First-principles data

With r2SCAN+rVV10, we obtain for V₆MnCo [Cmmm] an atomic volume of 12.1 Å³ per atom. With DFT-r2SCAN, we obtain for BaSrBi₄O₁₂ [C2/m] (+0.8% biaxial strain in the (001) plane) an atomic volume of 17.0 Å³ per atom. Calculations on ZrSe₃ [P2₁/m] (-0.8% uniaxial strain along [001]) with GFN1-xTB (tight binding) (remark: doubtful: it relaxed to a cell whose proportions differ from the given one's by over 8%) yield an elastic strain energy of 0.203 meV atom⁻¹ and a uniaxial stress (tension positive) of -0.385 GPa. Calculations on O1-NiO₂ [P-3m1] (+1.6% uniaxial strain along [1-100], other dimensions held) with HSE06+D3 (remark: doubtful) yield an effective mass of electrons of 0.86 m0. With PBEsol+SOC, we obtain for VFeCo₆ [P-6m2] (remark: doubtful) a near-Fermi-level density of states (DOS, window half-width ≈ 0.2 eV) of 1.296 states/eV per atom, a maximum spin magnetic moment on a single atom of 2.069 μB and a maximum magnitude of the site-projected orbital moment of 0.051 μB. Calculations on Co₄Cu₃ [I4/mmm] (on the lattice of Co4Pt3) with DFT-r2SCAN yield a mean nearest-neighbour distance of 2.569 Å and an average distance from the Cu site to its 12 nearest neighbors of 2.656 Å. Calculations on V₄WC₄O [R-3m] with PET-MAD-S 1.6 (machine-learned potential) yield a Voigt–Reuss–Hill shear modulus of 127.4 GPa, an E_Hill of 329.5 GPa, a c11 of 447.4 GPa, a c12 of 170.7 GPa, a c13 of 185.1 GPa and a c33 of 408.8 GPa. Calculations on SrAt₂ [P-3m1] with rev-vdW-DF2 yield a bulk modulus B of 11 GPa.